Computed values

We ran DFT (PBEsol) on a substitutional S atom in bcc Fe (remark: the same calculation in RPBE missed its lab check) and found that its diagonal component of the isotropic elastic dipole tensor, P11 = P22 = P33 (positive for lattice expansion) is -0.2 eV.